Simulation summary

At the transition-state theory on RPBE//r2SCAN+rVV10 level, the ligand transfer F* + In(CH3)3 → CH3* + InF(CH3)2, which hands CH3 to a top Si atom (originally bonded to 3 O and 1 F) on a-SiO2 with 4.1 F/nm² (surface unit cell of 1.45 nm²) (remark: r2SCAN+rVV10 missed its lab check on barriers; one patch of a glass that a learned potential made; the surface is metastable, as it has a lower form) shows a log10 of the gas-surface reaction rate per open site in s⁻¹ at 1 Torr and 150 °C, gas phase as the initial state of -19.3, a log10 of the gas-surface reaction rate per open site in s⁻¹ at 1 Torr and 250 °C, gas phase as the initial state of -15.7 and a log10 of the gas-surface reaction rate per open site in s⁻¹ at 1 Torr and 350 °C, gas phase as the initial state of -13.2.